Calculated properties

α-quartz SiO2 (P3_221), Pt_Si, charge +1, spin 1/2, about C2 symmetry, nucleus: Pt with 4 O at 1.83 to 1.89 Å, part of the defect and with the most spin
functional: r2SCAN on HSE06 geometries
remark: transition-metal guests' couplings missed their lab check; the ground state is unsure; the orbital term is left out, and may be large; in a test radical the isotropic part was over 25% off the all-electron value
anisotropic ¹⁹⁵Pt hyperfine coupling constant b (A∥ = a + 2b): -58.7 MHz

a free-standing (100) film of 7 cation layers cut from rock salt (Fm-3m) MgO, 3×3 cell, bare, doped with 1 Ca for Mg per 79 Å² cell, dopants in the middle layers
functional: r2SCAN+rVV10
remark: not checked against measurements
site-averaged calcium effective coordination number: 6.0
average Ca bond length: 2.208 Å
average Bader effective charge of Ca: 1.46 e
average change in host bond vectors far from the dopant sites: 0.01 Å

InGaZnO4 (P2/m), Hf on In's site next to a vacancy of In, Ga and Zn ordered in rows, charge -1, spin 1/2, on the In site with 6 O at a mean 2.19 Å and the In site with 6 O at a mean 2.19 Å, about C1 symmetry, nucleus: Zn with 5 O at 1.97 to 2.20 Å, 2.02 Å from the atom with the most spin
functional: r2SCAN on HSE06 geometries
remark: the isotropic part lacks core polarization
⁶⁷Zn Fermi contact parameter a: -26.7 MHz
⁶⁷Zn anisotropic hyperfine constant b (A∥ = a + 2b): 4.05 MHz

LiNbO3 (R3c), LiNbO3-type structure, in tension along [2-1-10], other stresses relaxed
functional: RPBE
true stress at 1% elongation: 1.20 GPa
true stress at 2.5% elongation: 2.77 GPa
true stress at 3.8% elongation: 3.97 GPa
true stress at 4.4% elongation: 4.45 GPa
true stress at 5% elongation: 4.79 GPa
true stress at 5.5% elongation: 4.90 GPa

bare RuAl(110), Al atom (in C2H6Al; bonded to 2 C, and to 2 Ru of the surface) of reacted AlMe2Cl (split into C2H6Al (on Ru) and Cl (on Al and Ru)), coverage 1.00 per nm²
functional: r2SCAN on r2SCAN+rVV10 geometries
remark: other products may be lower
ground-state Bader charge of Al: 2.00 e
Al Bader charge (core-hole state, incl. hole charge): 1.11 e
Bader electron gain ΔN of the adsorbate in response to core ionization (overestimates the transferred charge): 1.63

α-Al2O3, V_Al, charge -3, atom: Al with 6 O at 1.85 to 1.97 Å, 2.4 Å from the defect
functional: r2SCAN ΔSCF
remark: such values missed their lab check, which had only other elements
change in aluminum 2p binding energy from its perfect-crystal value: -1.65 eV
initial-state contribution to the Al 2p core-level shift relative to the perfect crystal: -1.69 eV
screening contribution to the Al 2p binding-energy shift with respect to the pristine crystal: 0.04 eV

reaction Ru(chd)(CO)2* → Ru(chd)(CO)* + CO* on Ru(10-11), chd: 1,3-cyclohexadiene
functional: harmonic transition-state theory on optB88-vdW//rev-vdW-DF2
remark: the same calculation in rev-vdW-DF2 missed its lab check on barriers; no saddle was found on the path
lg(k_fwd/s⁻¹) at 200 °C: 12.9
lg(k_fwd/s⁻¹) at 300 °C: 13.1
lg(k_fwd/s⁻¹) at 400 °C: 13.1
base-10 logarithm of the per-site reverse rate constant in s⁻¹ at 300 °C and unit coverages: 7.4

β-Si3N4, Ti_i, total magnetic moment 2 μB for q = 0 and 1 μB for q = -1, metastable configuration at q = 0
functional: r2SCAN meta-GGA
remark: one charge is never the lowest (negative U); such values missed their lab check
luminescence band width at 0 K for capture of an electron by the defect with charge 0: 0.44 eV
emission linewidth at 0 K for hole capture by the -1 charge state: 0.51 eV

clean m-HfO2(001), surface Hf atom (bonded to 6 O; 0.9 Å below the adsorbate-free surface's top heavy atom) beside reacted SiH4 (split into SiH3 (on Hf and O) and H (on Hf)), coverage = 0.95/nm2
functional: PBEsol ΔSCF on r2SCAN+rVV10 geometries
remark: its lab check passed, but had no case like this; the surface is metastable, as it has a lower form; other products may be lower; less sure for a transition metal in a compound
Hf 4f7/2 chemical shift referenced to the substrate's own Hf 4f7/2 line: 0.02 eV

otherwise Cl-covered Si(001)-2×1, reaction SiH3Cl(g) → SiH2Cl* + H* (dissociative adsorption) at the two atoms of one dimer (bare Si and bare Si), 2.36 nm² cell
functional: r2SCAN+rVV10
length of the new Si-Si bond in the product: 2.36 Å
final-state H–Si bond length (new bond): 1.49 Å

fluorinated monoclinic-phase ZrO2(-111) in a rearranged configuration carrying F, with O atoms replaced at an areal density of 0.8 nm⁻², each by 2 F, reaction O(surface) + F2(g) → 2 F(surface) + 1/2 O2(g), 1.33 nm² surface cell
functional: rev-vdW-DF2//r2SCAN+rVV10
remark: not checked against measurements; a rebuilt layer, which a real surface needn't reach
mean energy change of the reaction on going from zero to this coverage: -3.95 eV

amorphous In-Ga-Zn oxide (In:Ga:Zn = 3:1:2), O atom (neighbours Ga at 1.90 Å (which has 4 O), Zn at 2.04 Å (3 O), In at 2.17 Å (6 O), In at 2.49 Å (6 O); 3.14 Å from the defect) at an O vacancy (charge +1; the missing O was bonded to 1 In, 1 Ga and 2 Zn; nearest metals Zn at 2.1 Å, Zn at 2.1 Å, In at 2.5 Å, Ga at 2.9 Å and Ga at 3.2 Å)
functional: LAK on r2SCAN geometries
remark: not checked against measurements; a learned potential made the glass; it may ionize in a larger cell; this form is never the stable one in HSE06
¹⁷O isotropic hfcc: -61.8 MHz
oxygen-17 principal hyperfine parameter A of smallest magnitude: -56.0 MHz
¹⁷O hyperfine principal value (intermediate in magnitude): -56.1 MHz
principal ¹⁷O hyperfine coupling constant of largest magnitude: -73.4 MHz

CH2C(O)CCHCHC/Rh(211) adsorption system
functional: optB88-vdW//rev-vdW-DF2
remark: the same calculation in rev-vdW-DF2 missed its lab check
E_form (ref. CH4(g), H2O(g), H2(g)): 5.49 eV

gas-phase reaction TiCl3I → TiCl3 + I
functional: a collision-limit estimate on CCSD(T)//PBE0-D3(BJ)
remark: not checked against measurements
common logarithm of an upper bound on the high-pressure-limit rate constant in s⁻¹ at 200 °C: -9.3
common logarithm of an upper bound on the high-pressure-limit rate constant in s⁻¹ at 300 °C: -4.8
common logarithm of an upper bound on the high-pressure-limit rate constant in s⁻¹ at 400 °C: -1.6

MoCl5 adsorbed on the Mo(110) surface precovered with 23.2 × 10^14 B atoms/cm², surface cell area 1.12 nm²
functional: r2SCAN+rVV10//rev-vdW-DF2
remark: the same calculation in rev-vdW-DF2 missed its lab check on clean surfaces
adsorbate binding energy (negative = attractive): -1.55 eV

bare C54-TiSi2(001), C atom (in C4F5; bonded to 2 C, and to Ti of the surface) of reacted octafluorocyclobutane (split into F (on Ti), C4F5 (on Ti) and 2 × F (on Si and Ti)), coverage 0.64 per nm²
functional: PBEsol ΔSCF on r2SCAN+rVV10 geometries
remark: its lab check passed, but had no case like this; the thin slab distorts; the surface is metastable, as it has a lower form; other products may be lower
C 1s core-level binding energy (CLBE, Fermi-level reference, aligned to one measured peak): 283.54 eV

4H-SiC, Cu_Si, 4H polytype, charge -2, spin 1/2, on the hexagonal site of Si, about Cs symmetry, nucleus: C with 4 Si at 1.88 to 1.90 Å, 4.76 Å from the atom with the most spin, mean of 4 alike
functional: HSE06 hybrid DFT
smallest-magnitude principal value of the ¹³C hyperfine tensor: 2.15 MHz
intermediate-magnitude principal value of the ¹³C hyperfine tensor: 2.30 MHz
¹³C hyperfine principal value A_zz (largest in magnitude): 4.82 MHz
core spin-polarisation contribution to the ¹³C Fermi contact term: -0.73 MHz

atomic H on the Al/Sc-terminated Al3Sc(111) surface, the most weakly bound atom of an adsorbed layer of 10.3 H atoms/nm² (9 per cell), with the others left on the surface, most stable site
functional: rev-vdW-DF2
lowest of the three H normal-mode frequencies in a rigid host: 507 1/cm
frequency ν of the second stiffest of the three localized H modes with the host held fixed: 860 1/cm
H vib. freq. (fixed host, max. of 3 modes): 983 1/cm

amorphous indium gallium oxide with an atomic In:Ga ratio of 1:1, O atom (neighbours Ga at 1.81 Å (which has 4 O), Ga at 1.86 Å (4 O), In at 2.15 Å (6 O); 3.2 Å from the defect) at an O vacancy holding one H (charge +1; as H on metal; the missing O was bonded to 1 In and 2 Ga; nearest metals Ga at 1.7 Å, In at 2.2 Å, Ga at 2.8 Å, In at 3.4 Å and Ga at 3.6 Å)
functional: LAK on r2SCAN geometries
remark: such values missed their lab check; a learned potential made the glass; includes a lasting rearrangement of the glass
¹⁷O quadrupolar coupling constant C_Q: 4.07 MHz
quadrupole asymmetry parameter η: 0.41

Co (Fm-3m), diffusion of interstitial O, FM, p(H2O) = p(H2) = 1 bar, dilute limit assumed, compound formation neglected
functional: PBEsol + harmonic transition-state theory on rescaled RPBE geometries and vibrations
remark: the same calculation in RPBE missed its lab check on diffusivities
log₁₀[Φ/(atoms m⁻¹ s⁻¹)] at 100 °C: -22.4
log₁₀[Φ/(atoms m⁻¹ s⁻¹)] at 400 °C: -3.2
log₁₀[Φ/(atoms m⁻¹ s⁻¹)] at 800 °C: 5.8

aqueous-phase attack of the OH⁻ ion that cleaves the Si–N bond of Si(NHSiH3)3-NH2 (a cluster representing silicon nitride), 3 additional explicit water molecules, 1 M etchant, associative mechanism
functional: LC-ωPBE-D3(BJ)/SMD//B3LYP-D4
remark: this method missed its lab check
Gibbs free energy of the reactant complex relative to the separated reactants at 25 °C: 32.1 kJ mol⁻¹
Gibbs energy of activation Δ‡G for TS1 measured from the isolated reactants (formation of the Si-O bond, 25 °C): 60.0 kJ mol⁻¹
relative Gibbs energy of intermediate 1 (adduct, 25 °C, separated reactants = 0): 35.5 kJ mol⁻¹
Gibbs free energy of the second transition state (H transfer) relative to the separated reactants at 25 °C: 38.9 kJ mol⁻¹
ΔG of the second intermediate vs. separated reactants (adduct, 25 °C): 21.9 kJ mol⁻¹
product-complex free energy at 25 °C, referenced to the free reactants: -46.4 kJ mol⁻¹

amorphous Si3N4 film surface (4.3 NH2/nm² and 4.3 NH/nm²) against amorphous SiO2 film surface (4.1 OH/nm²), initial uptake of Mo(CO)6 with no inhibitor, precursor partial pressure 10 Pa
functional: transition-state theory on rev-vdW-DF2//r2SCAN+rVV10 (no better than guessing on published processes)
remark: this method missed its lab check on sticking probabilities; first steps on ideal surfaces, not a film's selectivity; one patch of a glass that a learned potential made; the slab has a lower form; this approach missed its lab check on selectivity
log10 of the Si3N4/SiO2 uptake rate ratio at 150 °C: -1.6
log10 of the Si3N4/SiO2 uptake rate ratio at 250 °C: -1.3
log10 of the Si3N4/SiO2 uptake rate ratio at 350 °C: -1.0

gas-phase dissociative ionization e⁻ + LaCl2(NHMe) → LaCl2⁺ + NHMe + 2 e⁻
functional: PBE0-D3(BJ)//ωB97X-D3(BJ)
remark: not checked against measurements
thermodynamic energy threshold E_thr at 0 K: 9.73 eV